{"formula": "Fr4OCl2", "sg": "I4/mmm", "case": "(100) surface, 8.7 Å film", "xc": "HSE06", "ionization potential (IP) [eV]": 2.6}